DFT results

With RPBE, we obtain for tantalum nitride [P-6m2] (WC prototype, fully relaxed shear in the (11-22)[11-2-3] slip system) (remark: not checked against measurements) a shear strain (engineering) at peak stress of 24.5 %.
Calculations on tungsten [Im-3m] (under (112)[-1-11] shear, all other stress components relaxed) with RPBE (remark: not checked against measurements) yield a shear strain (engineering) at peak stress of 17.5 %.
Calculations on Ru [P63/mmc] (in shear on (11-22) along [11-2-3], other stresses relaxed) with r²SCAN (remark: not checked against measurements) yield a shear strain (engineering) at peak stress of 17.5 %.
With GGA-PBEsol, we obtain for Cu [Fm-3m] (in shear on (001) along [100], other stresses relaxed) (remark: not checked against measurements) a shear strain (engineering) at peak stress of 11.2 %.
With RPBE, we obtain for palladium [Fm-3m] (under (111)[11-2] shear, all other stress components relaxed) (remark: not checked against measurements) a shear strain (engineering) at peak stress of 19 %.
Calculations on Al [Fm-3m] (in shear on (001) along [100], other stresses relaxed) with GGA-PBEsol (remark: not checked against measurements; in r2SCAN an instability sets in before the peak) yield a shear strain (engineering) at peak stress of 17.5 %.
With RPBE, we obtain for silicon carbide [P63mc] (4H, (0001)[2-1-10] shear, all other stress components relaxed) (remark: not checked against measurements) a shear strain (engineering) at peak stress of 31.5 %.
Calculations on Ir [Fm-3m] (in shear on (111) along [-1-12], other stresses relaxed) with r²SCAN (remark: not checked against measurements; in r2SCAN an instability sets in before the peak) yield a shear strain (engineering) at peak stress of 19.1 %.
Calculations on carbon [Fd-3m] (under (111)[1-10] shear, all other stress components relaxed) with RPBE (remark: not checked against measurements) yield a shear strain (engineering) at peak stress of 28.9 %.
With RPBE, we obtain for hafnia [P21/c] (baddeleyite-type, a < b < c setting, β = 100°, relaxed (pure) shear on the (011)[100] slip system) (remark: not checked against measurements; the functionals may not fail in the same way) a shear strain (engineering) at peak stress of 8.8 %.
With r²SCAN, we obtain for lithium tantalate [R3c] (LiNbO3 prototype, fully relaxed shear in the (01-12)[01-1-1] slip system) (remark: not checked against measurements) a shear strain (engineering) at peak stress of 14.9 %.
Calculations on nickel [Fm-3m] (under (001)[100] shear, all other stress components relaxed) with r²SCAN (remark: not checked against measurements) yield a shear strain (engineering) at peak stress of 12.2 %.
With RPBE, we obtain for niobium [Im-3m] (under (123)[11-1] shear, all other stress components relaxed) (remark: not checked against measurements) a shear strain (engineering) at peak stress of 24.5 %.
Calculations on gallium arsenide [F-43m] (under (111)[11-2] shear, all other stress components relaxed) with r²SCAN (remark: not checked against measurements) yield a shear strain (engineering) at peak stress of 35 %.
Calculations on MgO [Fm-3m] (in shear on (001) along [110], other stresses relaxed) with RPBE (remark: not checked against measurements) yield a shear strain (engineering) at peak stress of 21 %.
Calculations on gold [Fm-3m] (under (111)[-1-12] shear, all other stress components relaxed) with RPBE (remark: not checked against measurements; in r2SCAN an instability sets in before the peak) yield a shear strain (engineering) at peak stress of 16.2 %.
With GGA-PBEsol, we obtain for titanium disilicide [Fddd] (C54 crystal, b axis shortest and c longest, [010](001) shear loading, all stresses but the applied shear relaxed) (remark: not checked against measurements; in r2SCAN an instability sets in before the peak) a shear strain (engineering) at peak stress of 24.5 %.
With r²SCAN, we obtain for WSi2 [I4/mmm] (C11b structure, in shear on (001) along [100], other stresses relaxed) (remark: not checked against measurements; in r2SCAN an instability sets in before the peak) a shear strain (engineering) at peak stress of 24.5 %.
Calculations on BaTiO3 [P4mm] (tetragonal perovskite structure, in shear on (010) along [100], other stresses relaxed) with GGA-PBEsol (remark: not checked against measurements; in r2SCAN the structure is unstable, or nearly so, even before it's strained; earlier instabilities weren't tested) yield a shear strain (engineering) at peak stress of 24.5 %.
With GGA-PBEsol, we obtain for ruthenium aluminide [Pm-3m] (under (001)[100] shear, all other stress components relaxed) (remark: not checked against measurements; in r2SCAN an instability sets in before the peak) a shear strain (engineering) at peak stress of 28.9 %.